Simulation summary

crystal & symmetry & case & theory & remark & result \\
\hline
a-InGaZnO (In:Ga:Zn = 4:2:3) & - & O atom (bonded to 3 In; 3.87 Å from the defect) at interstitial H (charge -1; as H on metal; nearest metals In at 1.7 Å, In at 2.4 Å, In at 3.1 Å, Zn at 3.3 Å and Zn at 3.6 Å) & DFT (r2SCAN) & not checked against measurements; a learned potential made the glass; usually not the lowest form at this charge; without the cell's charged background, about 0.2 eV higher per unit of positive charge; with the core hole its sign may differ & initial-state O 1s binding-energy shift (relative to its element's mean in the defect-free film) -0.20 eV; initial-state O 1s binding-energy shift (relative to the same atom without the defect) 0.03 eV \\
reaction Nb(Cp)* → Nb(cyclo[CCHCHCHCH])* + H* on Si-terminated NbSi2(10-12) & - & - & optB88-vdW//rev-vdW-DF2 & this method puts whole depositions too far uphill & reaction energy (each species adsorbed separately) 0.20 eV \\
polar orthorhombic ZrO2 whose cation sites are 12.5% La and 6.25% Ge, with 3.12% of the O sites vacant to compensate & - & stress-free, Zr26La4Ge2O62 SQS supercell, one configuration & DFT (PBEsol) & not checked against measurements; the polar phase is strongly distorted; a more distorted form of the stress-free polar phase is lower & mean optical permittivity 5.30 \\
monoclinic HfO2 & P21/c & vacancy of O, charge +2, on the O site with 3 Hf at 2.04 to 2.14 Å, atom: O with 4 Hf at 2.08 to 2.40 Å, 2.1 Å from the defect & r2SCAN ΔSCF & such values missed their lab check & core-level O 1s binding-energy shift (relative to the same site in the perfect crystal) 0.88 eV; core-level O 1s binding-energy shift (relative to the mean over O's sites in the perfect crystal) 1.13 eV; initial-state part of the O 1s shift (relative to the same site in the perfect crystal) 0.94 eV; final-state (screening) part of the O 1s shift (relative to the same site in the perfect crystal) -0.06 eV \\
bare (110)-oriented tungsten surface & - & ordered monolayer of the carboxylic acid C7H6O2 (R-COOH → RCOO* + ½ H2, R = phenyl), packing density 4.72 molecules/nm², 2 per supercell & BEEF-vdW on rev-vdW-DF2 geometries & this kind of calculation missed its lab check; such changes were mostly too negative & change in work function on coating -1.94 eV \\
the gas-phase reaction GeCl2(NMe3) → GeCl2 + NMe3 & - & - & r2SCAN-D4//PBE0-D3(BJ) & not checked against measurements & bond dissociation enthalpy at 298 K 112.7 kJ/mol \\
model of the native oxide film on cobalt, wurtzite CoO(0001) with bridging OH at a surface density of 5.7 nm⁻² & - & reaction O-H* + HfCp(OMe)3 → O-Hf(C5H5)(OMe)2* + MeOH (HfCp(OMe)3 = (cyclopentadienyl)trimethoxohafnium), supercell area 1.40 nm², p_gas = 10 Pa & transition-state theory on rev-vdW-DF2//r2SCAN+rVV10 & this method missed its lab check on sticking probabilities; this method nearly closes the oxide's gap & log10 of the reverse rate constant in s⁻¹ (250 °C) 12.0; log10 of the reaction probability per collision (250 °C) 0.0 \\
wurtzite aluminum nitride & - & Y atom occupying an Al lattice site (YAl), most favourable atomic arrangement for each defect charge & hybrid DFT (HSE06) & a charge isn't stable at this strain; not checked against measurements & change in formation energy at +2% biaxial strain in the (001) plane (charge +1, Fermi level at the valence band top) -402 meV \\